Calculated properties

Task: estimate the binary-encounter-Bethe (BEB) theory on G0W0 levels//ωB97X-D3(BJ) result for gaseous NbCl5(thf) (name: pentachloro(tetrahydrofuran)niobium) (remark: not checked against measurements).
Answer: electron-impact ionization rate coefficient (Maxwellian electrons, kT = 2 eV) 6.9e-16 m³/s, electron-impact ionization rate coefficient (Maxwellian electrons, kT = 3 eV) 6.5e-15 m³/s, electron-impact ionization rate coefficient (Maxwellian electrons, kT = 5 eV) 4.5e-14 m³/s and electron-impact ionization rate coefficient (Maxwellian electrons, kT = 10 eV) 2.4e-13 m³/s

Task: estimate the binary-encounter-Bethe (BEB) theory on Hartree-Fock orbitals with an ωB97M-V threshold result for gaseous PMe2(NEtMe) (name: (ethylmethylamino)dimethylphosphine) (remark: not checked against measurements).
Answer: electron-impact ionization rate coefficient (Maxwellian electrons, kT = 2 eV) 7.2e-16 m³/s, electron-impact ionization rate coefficient (Maxwellian electrons, kT = 3 eV) 4.8e-15 m³/s, electron-impact ionization rate coefficient (Maxwellian electrons, kT = 5 eV) 2.8e-14 m³/s and electron-impact ionization rate coefficient (Maxwellian electrons, kT = 10 eV) 1.4e-13 m³/s